Calculated properties

When Na incorporated on the C sublattice (NaC) in zincblende carborundum (defect charge +2, spin moment 1 μ_B, off-site Na configuration, scattering by free carriers excluded) is calculated with PBEsol (partly with r²SCAN force constants) + T-matrix and Boltzmann transport (remark: the same calculation in r2SCAN missed its lab check on dopants that give free carriers; the defect's scattering is probably a little low; leaves out scattering by the defect's spin or reorientation; from a small supercell, whose images affect the defect strongly; rough, as an atom is too loosely held to be harmonic), the threshold defect concentration (lowering the lattice thermal conductivity at 300 K by 10%) is 2.3e+18 cm⁻³ and the threshold defect concentration (lowering the lattice thermal conductivity at 300 K by 50%) is 3.7e+19 cm⁻³. When a Mo interstitial (Mo_i) in α-aluminium oxide (charge +2, spin 1, about S6 symmetry, nucleus: O with 4 Al at 1.89 to 2.13 Å and 1 Mo at 2.07 Å, 2.07 Å from the atom with the most spin, mean of 6 alike) is calculated with PBEsol on HSE06 geometries, the isotropic ¹⁷O hyperfine coupling a is 0.89 MHz, the axial ¹⁷O hyperfine coupling b (A∥ = a + 2b) is -2.52 MHz, the quadrupole coupling eQVzz/h of ¹⁷O is 1.36 MHz and the net spin on the atom (in its Voronoi cell) is 0.075 electrons. We ran HSE06 on r²SCAN+rVV10 geometries on a 6-layer stack of BN in Ab Ca Ab Bc Ca Ab stacking (stacking notation starts at the bottom, capitals mark anions) (remark: not checked against measurements) and found that its mean electrostatic potential at layer 2's atoms minus layer 1's (from the bottom) is -86.9 mV, its mean electrostatic potential at layer 3's atoms minus layer 2's (from the bottom) is 115.9 mV, its mean electrostatic potential at layer 4's atoms minus layer 3's (from the bottom) is 119.2 mV, its mean electrostatic potential at layer 5's atoms minus layer 4's (from the bottom) is 116.6 mV and its mean electrostatic potential at layer 6's atoms minus layer 5's (from the bottom) is 90.1 mV. When S on As's site next to a vacancy of In in CuAu-I ordered InGaAs2 (P-4m2) (an ordered alloy, in its lowest form at each charge) is calculated with HSE06 (remark: not checked against measurements), the lowest principal value of the elastic dipole (positive if it expands the crystal) (charge -1, Fermi level at the valence band top) is -18.3 eV, the middle principal value of the elastic dipole (positive if it expands the crystal) (charge -1, Fermi level at the valence band top) is -9.9 eV and the highest principal value of the elastic dipole (positive if it expands the crystal) (charge -1, Fermi level at the valence band top) is -4.7 eV.